Computed values

Compound  Symmetry  Case  Theory  Remark  Substitution energy [eV]
orthorhombic Hg1 Na1 O4 P1  Cmcm  substitutional arsenic on the oxygen site (AsO) (site 2 of 2), sublattice concentration 1/16  r²SCAN  -  5.11
rhombohedral Be1 Hg6 Te7  R3  substitutional cadmium on the mercury site (CdHg) (site 1 of 2), sublattice concentration 1/12  GGA-PBEsol  -  -0.45
monoclinic Au8 In3  C2/m  substitutional tin on the indium site (SnIn) (next to 11 Au and 1 In), sublattice concentration 1/9  HSE  doubtful: it includes the strain energy of another functional's geometry  0.48
SnGeSe4  -  Sb substituting for Sn in a sheet, 1 in 4  PET-OMat-S (machine-learned potential)  -  0.55